{"compound": "RbTl₃Pu₂Se₆", "space_group": "C2/m, monoclinic", "method": "r2SCAN+rVV10", "calculated band gap with spin-orbit coupling [eV]": 0.00}
{"compound": "La₃AsTe₂", "space_group": "C2/m, monoclinic", "method": "r2SCAN+rVV10", "calculated band gap with spin-orbit coupling [eV]": 0.00}
{"compound": "Pd₂CuAu", "space_group": "Fm3̄m, cubic", "method": "r2SCAN meta-GGA", "calculated band gap with spin-orbit coupling [eV]": 0.00}
{"compound": "BaPtTe", "space_group": "P6̄m2, hexagonal", "method": "HSE06 hybrid DFT", "calculated band gap with spin-orbit coupling [eV]": 0.00}
{"compound": "IrAl₃", "space_group": "P4₂/mnm, tetragonal", "method": "HSE06 hybrid DFT", "calculated band gap with spin-orbit coupling [eV]": 0.00}
{"compound": "WRh₂Pt₆", "space_group": "P4₂/mnm, tetragonal", "method": "r2SCAN meta-GGA", "calculated band gap with spin-orbit coupling [eV]": 0.00}
{"compound": "Cs₂TlCu₂Br₇", "space_group": "I4/mmm, tetragonal", "method": "HSE06 hybrid DFT", "calculated band gap with spin-orbit coupling [eV]": 0.00}
{"compound": "Sn₂TeSe₂", "space_group": "R3̄m, rhombohedral", "method": "HSE06 hybrid DFT", "calculated band gap with spin-orbit coupling [eV]": 0.00}
{"compound": "CaSn₂F₁₁", "space_group": "Ibam, orthorhombic", "method": "HSE06 hybrid DFT", "calculated band gap with spin-orbit coupling [eV]": 4.48}
{"compound": "MgAg2Sn", "space_group": "P4/mmm", "method": "r2SCAN meta-GGA", "calculated band gap with spin-orbit coupling [eV]": 0.00}
{"compound": "ordered Hf₀.₂₅Ti₀.₇₅Fe", "space_group": "P4/mmm, tetragonal", "method": "r2SCAN meta-GGA", "calculated band gap with spin-orbit coupling [eV]": 0.00}
{"compound": "Gd₃Ni₂Hg₂", "space_group": "Cmmm, orthorhombic", "method": "r2SCAN meta-GGA", "calculated band gap with spin-orbit coupling [eV]": 0.00}
{"compound": "PdSnSe₄", "space_group": "P2/m, monoclinic", "method": "r2SCAN+rVV10", "calculated band gap with spin-orbit coupling [eV]": 0.00}
{"compound": "CsRbTlBi", "space_group": "Imm2, orthorhombic", "method": "r2SCAN+rVV10", "calculated band gap with spin-orbit coupling [eV]": 0.00}
{"compound": "LaCuAuSn2", "space_group": "P4/nmm", "method": "r2SCAN meta-GGA", "calculated band gap with spin-orbit coupling [eV]": 0.00}
{"compound": "Ca₈Ir₂Pd", "space_group": "Cm, monoclinic", "method": "r2SCAN meta-GGA", "calculated band gap with spin-orbit coupling [eV]": 0.00}
{"compound": "InZr₃N₂", "space_group": "P6₃/mmc, hexagonal", "method": "HSE06 hybrid DFT", "calculated band gap with spin-orbit coupling [eV]": 0.00}
{"compound": "Sc₅Pt₄Au", "space_group": "P4/mmm, tetragonal", "method": "r2SCAN meta-GGA", "calculated band gap with spin-orbit coupling [eV]": 0.00}
{"compound": "BaRh5Sb3", "space_group": "Cmcm", "method": "r2SCAN meta-GGA", "calculated band gap with spin-orbit coupling [eV]": 0.00}
{"compound": "Sr₃Ag₄Au₄", "space_group": "Immm, orthorhombic", "method": "r2SCAN meta-GGA", "calculated band gap with spin-orbit coupling [eV]": 0.00}
{"compound": "Ca₂IrGe₃", "space_group": "Fmmm, orthorhombic", "method": "r2SCAN meta-GGA", "calculated band gap with spin-orbit coupling [eV]": 0.00}
{"compound": "Mg₂HgGe", "space_group": "Fm3̄m, cubic", "method": "HSE06 hybrid DFT", "calculated band gap with spin-orbit coupling [eV]": 0.00}
{"compound": "WMo2", "space_group": "P-1", "method": "r2SCAN meta-GGA", "calculated band gap with spin-orbit coupling [eV]": 0.00}
{"compound": "ThAsS", "space_group": "P4/nmm, tetragonal", "method": "HSE06 hybrid DFT", "calculated band gap with spin-orbit coupling [eV]": 0.00}